Calculated properties

## reaction Mo((CH3)3CN)2(N(CH3)2)2(g) + 2 SiH4(g) → MoSi2(s) + (CH3)3CNH2(g) + CH3C(CH2)CH3(g) + 2 CH3NCH2(g) + 3 H2(g) + NH3(g)
RPBE//rev-vdW-DF2 results
remark: this method missed its lab check, putting depositions too far uphill
ZPE-uncorrected reaction energy (electronic energies only): -0.74 eV
reaction Gibbs energy at 200 °C with all gaseous species at partial pressures of 1 bar: -4.15 eV
reaction Gibbs energy at 300 °C with all gaseous species at partial pressures of 1 bar: -4.83 eV
reaction Gibbs energy at 400 °C with all gaseous species at partial pressures of 1 bar: -5.51 eV

## the gas-phase reaction Fe(C6H6)(cod) → Fe(C6H6) + cod, cod: 1,5-cyclooctadiene
a collision-limit estimate on ωB97M(2)//PBE0-D3(BJ) results
remark: not checked against measurements; the functionals disagree widely; far from the other functionals
upper-bound log10 k(p→∞) at 200 °C, with k in s⁻¹: -24.4
upper-bound log10 k(p→∞) at 300 °C, with k in s⁻¹: -16.6
upper-bound log10 k(p→∞) at 400 °C, with k in s⁻¹: -11.0